DFT results

According to transition-state theory on HSE06-D3(BJ)//r2SCAN+rVV10 with a ωB97M-V cluster correction, the reaction O-H* + SiH2Me2 → O-SiHMe2* + H2 (first ligand exchange) on α-cristobalite SiO2(101) with 4.9 single silanols per nm² (1.63 nm² cell) (remark: r2SCAN+rVV10 missed its lab check on barriers) has a log10 of the rate of crossing the barrier in s⁻¹ (from the gas at 1 Torr, per free site, 100 °C) of -16.2, a log10 of the rate of crossing the barrier in s⁻¹ (from the gas at 1 Torr, per free site, 200 °C) of -12.5, a log10 of the rate of crossing the barrier in s⁻¹ (from the gas at 1 Torr, per free site, 300 °C) of -10.1, a log10 of the rate of crossing the barrier in s⁻¹ (from the gas at 1 Torr, per free site, 400 °C) of -8.3, a log10 of the rate constant of crossing the barrier in s⁻¹ (from the adsorbed state, 100 °C) of -10.2 and a log10 of the rate constant of crossing the barrier in s⁻¹ (from the adsorbed state, 200 °C) of -5.5.